* a-InGaZnO4 (cooling rate 270 K/ps), 17 O atoms (those within 4 Å of the defect) at an O vacancy holding two H (charge 0; as two H on metals; the missing O was bonded to 2 In and 2 Ga; nearest metals Ga at 1.8 Å, In at 2.1 Å, Ga at 2.4 Å, In at 2.5 Å and In at 3.6 Å): DFT-r2SCAN (remark: not checked against measurements; a learned potential made the glass) initial-state contribution to the mean oxygen 1s binding-energy shift from the same atoms in the absence of the defect 0.06 eV
* amorphous SiO2 with 4.1 OH per nm², reaction O-H* + Ru(EtCp)2 → O-Ru(EtCp)* + EtCpH (Ru(EtCp)2 = bis(ethylcyclopentadienyl)ruthenium) at a full inhibitor layer of butanoic acid (bound by nPrCOOH + OH* → C4H7O2* + H2O; 3.4 per nm²), 1.45 nm² cell, gas at 10 Pa: transition-state theory on r2SCAN+rVV10 (remark: not checked against measurements; a higher saddle may lie on the way; one patch of a glass that a learned potential made; the slab has a lower form; with estimated vibrations) log10 of the net turnover frequency in s⁻¹ at 150 °C, neglecting competing reactions -42.7, log10 of the net turnover frequency in s⁻¹ at 250 °C, neglecting competing reactions -35.2, log10 of the net turnover frequency in s⁻¹ at 350 °C, neglecting competing reactions -30.1